First-principles data

PET-OMat-S (machine-learned potential) run on Cu6Zn5Ge (P2/m) finished: formation energy = -0.06 eV/atom
PBEsol run on Ti2MoFe (P4/mmm) finished: formation energy = -0.23 eV/atom